Task: estimate the SevenNet-l3i5 (machine-learned potential) result for HfSnS₄ (#7).
Answer: bulk modulus 57 GPa

Q: What does PBE give for Ga₅P₂As₂Sb (#160) (-2.4% isotropic strain within the (101̄0) plane)?
A: The volume is 23.0 Å³ per atom.

Task: estimate the rSCAN result for BiScO3 (R3c) (on the lattice of BiFeO3).
Answer: theoretical band gap 3.43 eV

Q: What does LAK give for FePt2Ni9 (Cmmm)?
A: The theoretical band gap is 0.00 eV.

Task: estimate the PBEsol result for zinc-blende TaC.
Answer: density of states at the Fermi level 0.356 states/eV per atom and mean Fermi velocity 7.022 10⁵ m/s

Task: estimate the r2SCAN result for Heusler NbRu₂Al.
Answer: density of states within about 0.2 eV of the Fermi level 0.040 states/eV per atom, shear modulus (Hill average) 133.9 GPa, Young's modulus (Hill average) 340.8 GPa, elastic constant C11 438.1 GPa, elastic constant C12 155.1 GPa and elastic constant C44 129.1 GPa

Q: What does PBE+D3(BJ) give for WPI (P-6m2) (at 4 GPa)?
A: The volume is 18.7 Å³ per atom.

Task: estimate the PBE result for FePt₉ (#187).
Answer: magnetic moment 0.38 μB per atom

Task: estimate the MS2 result for GaAl₂N₃ (#156) (remark: doubtful: it includes the strain energy of another functional's geometry).
Answer: formation energy -1.11 eV per atom

Task: estimate the PBE0@PBE result for Sn₂Ge₃SiN₈ (#5).
Answer: theoretical band gap 3.06 eV

Task: estimate the PBEsol result for LiMnRhO4 (Imma) (+2% uniaxial strain along [100], other dimensions held).
Answer: electron effective mass 1.38 electron masses

Task: estimate the PET-MAD-S 1.6 (machine-learned potential) result for rock-salt RbH (-0.75% isotropic strain within the (001) plane).
Answer: energy relative to the unstrained cell 0.298 meV/atom and mean in-plane stress, positive in tension -0.252 GPa